SrCrN2 [P21/c, no. 14] | PBE0 | largest local moment: 1.42 μB | saturation magnetization: 0.00 T | magnetic energy difference ΔE = E_other − E_FM (lowest-energy other order): -118 meV per magnetic atom